Calculated properties

Calculations on Cd₃SSeTe (space group Cm, no. 8) (Cm order with 57% unlike pairs) with PET-OMat-S (machine-learned potential) yield a volume per atom of 30.6 A^3/atom.

With DFT-PBEsol, we obtain for Sn₂Ge₃SiN₈ (space group Cm, no. 8) (+0.5% biaxial strain in the (001) plane) a volume per atom of 10.8 A^3/atom.